PBE+D3(BJ) gives monoclinic WNbS<sub>2</sub>Se<sub>2</sub> (Cm, monoclinic) a mean interlayer distance of 6.059 Å.
PBEsol predicts that the (111) face of Cu3Au-type LiAu<sub>3</sub> (d<sub>slab</sub> = 11.5 Å) has an average nearest-neighbour interatomic distance of 2.793 Å, a distance between the top and bottom atomic planes of the slab of 9.722 Å and a min. internuclear distance of 2.766 Å.
PBE+D3 gives trigonal ordered CuIn<sub>0.5</sub>Ga<sub>0.5</sub>O<sub>2</sub> (P-3m1, trigonal) a calculated energy band gap of 0.18 eV.
LDA gives a 2D form of hexagonal NbS<sub>2</sub> (niobium disulfide) (P6<sub>3</sub>/mmc, hexagonal) (number of layers: 2) a density of states N(E) averaged over approximately E<sub>F</sub> ± 0.2 eV of 0.823 states/eV per atom.
PBE gives the (100) face of monoclinic CoMo<sub>2</sub>S<sub>4</sub> (C2/m, monoclinic) (d<sub>slab</sub> = 16.6 Å) (remark: doubtful: it includes the strain energy of another functional's geometry) a surface energy of 2.30 J m-2.
PBEsol gives Sn substituting for Cd (site 2 of 2) in CdZnO2 (P3m1) (1 in 8) a substitutional energy of -1.02 eV.
rVV10 predicts that substitutional C on the P site (CP) in rhombohedral BP (boron phosphide) (R3m, rhombohedral) (1 in every 25 substituted) (remark: doubtful) has a total spin magnetic moment of the cell of 0.500 μ_B and a maximum site-projected spin moment of 0.015 μ_B.
PET-MAD-S 1.6 (machine-learned potential) gives BaSrBi (I4/mmm) a bulk modulus K of 24 GPa.
r2SCAN gives AlN (aluminum nitride) a calculated largest energy gap near the Fermi level of 4.868 eV and a calculated E<sub>gap</sub> (HOMO-LUMO) of 4.868 eV. Measurements on it find a band gap of 6.0 eV (direct).
r2SCAN+D3(BJ)+SOC predicts that a neutral Se vacancy (VSe) in trigonal HfSSe (P3m1, trigonal) (biaxially strained by +1.5% in the (0001) plane, supercell of 27 atoms, pure-element chemical potentials) (remark: doubtful: it includes the strain energy of another functional's geometry) has an energy of formation of 3.95 eV.
PBE gives orthorhombic In<sub>8</sub>CuAu (C222, orthorhombic) a formation enthalpy of -0.06 eV per atom.
PBE gives the (110) face of orthorhombic Li<sub>4</sub>C<sub>2</sub>PN<sub>3</sub> (Amm2, orthorhombic) (d<sub>slab</sub> = 8.0 Å) an ionization potential of 4.89 eV.
LDA predicts that the (001) face of tetragonal TiHf<sub>2</sub>CN<sub>2</sub> (I4/mmm, tetragonal) (d<sub>slab</sub> = 6.9 Å) has a density of states N(E) averaged over approximately E<sub>F</sub> ± 0.2 eV of 0.308 states/eV per atom.
PBEsol predicts that the (010) face of orthorhombic AlRu<sub>3</sub> (Immm, orthorhombic) (d<sub>slab</sub> = 4.3 Å) has a surface energy of 2.10 J m-2.
r2SCAN predicts that substitutional Nb on the Ge site (NbGe) (5-fold site) in monoclinic GeO<sub>2</sub> (germanium dioxide) (C2/m, monoclinic) (1 in every 12 substituted) (remark: doubtful: it includes the strain energy of another functional's geometry) has a substitutional energy of -2.35 eV.
MACE-MPA-0+D3(BJ) (machine-learned potential) predicts that substitutional P on the O site (PO) in cubic Li<sub>8</sub>S<sub>3</sub>O (Pm-3m, cubic) (1 in every 4 substituted) has a substitutional energy of 3.82 eV.